We ran r2SCAN+rVV10 shifted to the HSE06 gap on CsAgCu₂Se₂ (space group C2/m) and found that its computed onset above band gap is 0.09 eV, its onset of direct absorption at 10 per μm is 2.98 eV, its direct absorption at 589 nm is 0.00 per μm and its efficiency of an ideal solar cell 0.5 μm thick by direct absorption is 8.7 %.
We ran r2SCAN+rVV10 shifted to the HSE06 gap on CsAuPSeS₂ (space group C2/m) and found that its computed onset above band gap is 0.46 eV, its onset of direct absorption at 10 per μm is 3.62 eV, its direct absorption at 589 nm is 0.00 per μm and its efficiency of an ideal solar cell 0.5 μm thick by direct absorption is 5.8 %.
We ran r2SCAN+rVV10 shifted to the HSE06 gap on Rb2MgCdAs2 (space group P-4m2) and found that its computed onset above band gap is 0.12 eV, its onset of direct absorption at 10 per μm is 2.57 eV, its direct absorption at 589 nm is 5.9 per μm and its efficiency of an ideal solar cell 0.5 μm thick by direct absorption is 28.2 %.
When CsGdMgTe₃ (space group Cmcm) is calculated with r2SCAN+rVV10 shifted to the HSE06 gap, the computed onset above band gap is 0.26 eV, the onset of direct absorption at 10 per μm is 2.90 eV, the direct absorption at 589 nm is 0.00 per μm and the efficiency of an ideal solar cell 0.5 μm thick by direct absorption is 9.0 %.
We ran r2SCAN shifted to the HSE06 gap on Zr₂Rh₂BiSb (space group Pm) and found that its computed onset above band gap is 0.63 eV, its onset of direct absorption at 10 per μm is 2.18 eV, its direct absorption at 589 nm is 2.6 per μm and its efficiency of an ideal solar cell 0.5 μm thick by direct absorption is 15.3 %.
When C₆H₁₂N₄OS (space group P-1) is calculated with r2SCAN+rVV10 shifted to the HSE06 gap, the computed onset above band gap is 0.09 eV, the onset of direct absorption at 10 per μm is 3.73 eV, the direct absorption at 589 nm is 0.00 per μm and the efficiency of an ideal solar cell 0.5 μm thick by direct absorption is 0.5 %.
We ran r2SCAN+rVV10 shifted to the HSE06 gap on AgBS₂ (space group C2/c) and found that its computed onset above band gap is 0.42 eV, its onset of direct absorption at 10 per μm is 3.45 eV, its direct absorption at 589 nm is 0.00 per μm and its efficiency of an ideal solar cell 0.5 μm thick by direct absorption is 5.5 %.
We ran r2SCAN+U shifted to the HSE06 gap on CuMg₃₀MnO₃₂ (space group P4/mmm) and found that its computed onset above band gap is 0.03 eV, its onset of direct absorption at 10 per μm is 2.23 eV, its direct absorption at 589 nm is 0.00 per μm and its efficiency of an ideal solar cell 0.5 μm thick by direct absorption is 5.8 %.
When Tl2CuF8 (space group C2/m) is calculated with r2SCAN shifted to the HSE06 gap, the computed onset above band gap is 0.74 eV, the onset of direct absorption at 10 per μm is 4.18 eV, the direct absorption at 589 nm is 0.00 per μm and the efficiency of an ideal solar cell 0.5 μm thick by direct absorption is 4.4 %.
We ran r2SCAN+U shifted to the HSE06 gap on Mo₃O₄(PO₄)₃ (space group P-1) and found that its computed onset above band gap is 0.03 eV, its onset of direct absorption at 10 per μm is 3.53 eV, its direct absorption at 589 nm is 0.15 per μm and its efficiency of an ideal solar cell 0.5 μm thick by direct absorption is 18.7 %.
When Cs6Po2Se (space group Immm) is calculated with r2SCAN+rVV10 shifted to the HSE06 gap, the computed onset above band gap is 0.46 eV, the onset of direct absorption at 10 per μm is 3.22 eV, the direct absorption at 589 nm is 0.00 per μm and the efficiency of an ideal solar cell 0.5 μm thick by direct absorption is 8.4 %.
When NpTa₂N₅ (space group Cmcm) is calculated with r2SCAN shifted to the HSE06 gap, the computed onset above band gap is 0.22 eV, the onset of direct absorption at 10 per μm is 2.76 eV, the direct absorption at 589 nm is 1.6 per μm and the efficiency of an ideal solar cell 0.5 μm thick by direct absorption is 17.9 %.
When K₂MnTiS₄ (space group Fddd) is calculated with r2SCAN+rVV10 shifted to the HSE06 gap, the computed onset above band gap is 0.51 eV, the onset of direct absorption at 10 per μm is 3.53 eV, the direct absorption at 589 nm is 0.00 per μm and the efficiency of an ideal solar cell 0.5 μm thick by direct absorption is 7.0 %.
When K₃NpO₄(O₂) (space group P2₁/c) is calculated with r2SCAN shifted to the HSE06 gap, the computed onset above band gap is 0.12 eV, the onset of direct absorption at 10 per μm is 2.62 eV, the direct absorption at 589 nm is 0.00 per μm and the efficiency of an ideal solar cell 0.5 μm thick by direct absorption is 6.6 %.
We ran r2SCAN+rVV10 shifted to the HSE06 gap on KAu2AsS4 (space group I222) and found that its computed onset above band gap is 0.68 eV, its onset of direct absorption at 10 per μm is 2.81 eV, its direct absorption at 589 nm is 0.48 per μm and its efficiency of an ideal solar cell 0.5 μm thick by direct absorption is 15.2 %.
When LiAgPdF₅ (space group C2/c) is calculated with r2SCAN shifted to the HSE06 gap, the computed onset above band gap is 0.05 eV, the onset of direct absorption at 10 per μm is 3.00 eV, the direct absorption at 589 nm is 0.00 per μm and the efficiency of an ideal solar cell 0.5 μm thick by direct absorption is 8.7 %.
When perovskite CrPuO₃ is calculated with r2SCAN+U shifted to the HSE06 gap, the computed onset above band gap is 0.23 eV, the onset of direct absorption at 10 per μm is 3.13 eV, the direct absorption at 589 nm is 0.00 per μm and the efficiency of an ideal solar cell 0.5 μm thick by direct absorption is 7.6 %.
We ran r2SCAN+rVV10 shifted to the HSE06 gap on Ba₃Bi₄ (space group Fdd2) and found that its computed onset above band gap is 0.20 eV, its onset of direct absorption at 10 per μm is 1.05 eV, its direct absorption at 589 nm is 27 per μm and its efficiency of an ideal solar cell 0.5 μm thick by direct absorption is 12.1 %.
When Tm₃InS₆ (space group Pnnm) is calculated with r2SCAN shifted to the HSE06 gap (remark: 4f levels left out), the computed onset above band gap is 0.66 eV, the onset of direct absorption at 10 per μm is 3.49 eV, the direct absorption at 589 nm is 0.17 per μm and the efficiency of an ideal solar cell 0.5 μm thick by direct absorption is 11.6 %.
We ran r2SCAN shifted to the HSE06 gap on Ag₂S (space group Cmcm) and found that its computed onset above band gap is 0.17 eV, its onset of direct absorption at 10 per μm is 2.81 eV, its direct absorption at 589 nm is 0.00 per μm and its efficiency of an ideal solar cell 0.5 μm thick by direct absorption is 14.3 %.
When HgCdTe₂ (space group Pbcn) is calculated with r2SCAN+rVV10 shifted to the HSE06 gap, the computed onset above band gap is 0.62 eV, the onset of direct absorption at 10 per μm is 2.56 eV, the direct absorption at 589 nm is 0.94 per μm and the efficiency of an ideal solar cell 0.5 μm thick by direct absorption is 16.5 %.
When NaBa2AgO4 (space group P4/mmm) is calculated with r2SCAN shifted to the HSE06 gap, the computed onset above band gap is 0.71 eV, the onset of direct absorption at 10 per μm is 3.59 eV, the direct absorption at 589 nm is 0.00 per μm and the efficiency of an ideal solar cell 0.5 μm thick by direct absorption is 3.7 %.
When Ba₃YAl₂O₈ (space group P2/c) is calculated with r2SCAN shifted to the HSE06 gap, the computed onset above band gap is 0.16 eV, the onset of direct absorption at 10 per μm is 2.58 eV, the direct absorption at 589 nm is 0.00 per μm and the efficiency of an ideal solar cell 0.5 μm thick by direct absorption is 12.1 %.
When GdAg₂O₄ (space group C2/c) is calculated with r2SCAN shifted to the HSE06 gap, the computed onset above band gap is 0.09 eV, the onset of direct absorption at 10 per μm is 1.79 eV, the direct absorption at 589 nm is 25 per μm and the efficiency of an ideal solar cell 0.5 μm thick by direct absorption is 24.8 %.